Computed values

When Ag1 Cr2 Cu1 Se4 (Cm, #8) (+3% biaxial strain in the (001) plane) is calculated with DFT (LDA), the highest spin moment of any atom is 2.847 μ_B, the E_strained − E_unstrained is 13.86 meV/atom and the average in-plane normal stress (+ tensile, − compressive) is 3.966 GPa.